PET-OMat-S+D3(BJ) (machine-learned potential) gives antifluorite Li2S a longitudinal wave velocity of the polycrystalline aggregate of 7.328 km/s, a shear sound speed (polycrystalline) of 4.529 km/s and a Debye temperature from elastic constants of 612.4 K.
PET-OMat-S (machine-learned potential) gives the vanadium platinum silicide VPtSi in F-43m a longitudinal wave velocity of the polycrystalline aggregate of 4.800 km/s, a shear sound speed (polycrystalline) of 1.889 km/s and a Debye temperature from elastic constants of 250.5 K.
GFN1-xTB (tight binding) gives zincblende SiGe in F-43m a longitudinal wave velocity of the polycrystalline aggregate of 5.968 km/s, a shear sound speed (polycrystalline) of 3.296 km/s and a Debye temperature from elastic constants of 383.7 K.
PET-OMat-S (machine-learned potential) predicts that intermetallic Nb6AlIn in Pm-3 has a longitudinal wave velocity of the polycrystalline aggregate of 4.588 km/s, a shear sound speed (polycrystalline) of 1.541 km/s and a Debye temperature from elastic constants of 197.9 K.